When monoclinic C13H8O3S [C2/c] is calculated with r²SCAN+rVV10, the electron density of states mass is 5.8 m_e, the effective density of conduction states at 300 K is 3.5e+20 per cm³, the distance to the next conduction band is 0.00 eV, the hole mass is 8.5 m_e, the hole density of states mass is 12 m_e and the effective density of valence states at 300 K is 1e+21 per cm³.

When tetragonal Cs4GeSe4 [P4_2/nmc] is calculated with r²SCAN+rVV10, the electron density of states mass is 1.6 m_e, the effective density of conduction states at 300 K is 5.1e+19 per cm³, the distance to the next conduction band is 0.00 eV, the hole mass is 2.7 m_e, the hole density of states mass is 5.3 m_e and the effective density of valence states at 300 K is 3e+20 per cm³.

We ran DFT-r2SCAN on orthorhombic hafnium dioxide (HfO2) [Pbca] and found that its electron density of states mass is 1.6 m_e, its effective density of conduction states at 300 K is 4.9e+19 per cm³, its distance to the next conduction band is 0.47 eV, its hole mass is 2.9 m_e, its hole density of states mass is 4.7 m_e and its effective density of valence states at 300 K is 2.6e+20 per cm³.

We ran r²SCAN+rVV10 on orthorhombic Sr3As4 [Fdd2] and found that its electron density of states mass is 0.53 m_e, its effective density of conduction states at 300 K is 9.8e+18 per cm³, its distance to the next conduction band is 0.00 eV, its hole mass is 1.5 m_e, its hole density of states mass is 2.5 m_e and its effective density of valence states at 300 K is 1e+20 per cm³.